Simulation summary

- TiSn2S6 (P-31m, trigonal): LDA (remark: doubtful: it relaxed to a cell whose proportions differ from the given one's by over 8%) formation energy from the elements -0.82 eV atom⁻¹
- RbCdInI6 (P312, trigonal): LAK (remark: doubtful: it includes the strain energy of another functional's geometry) formation energy from the elements -1.08 eV atom⁻¹
- Ni3MoAl2B4 (Cm, monoclinic): SevenNet-l3i5 (machine-learned potential) (remark: doubtful: it relaxed to a cell whose proportions differ from the given one's by over 8%) formation energy from the elements -0.29 eV atom⁻¹
- AgCuTl2Cl6 (I4/mmm, tetragonal): SevenNet-0 (machine-learned potential) formation energy from the elements -0.77 eV atom⁻¹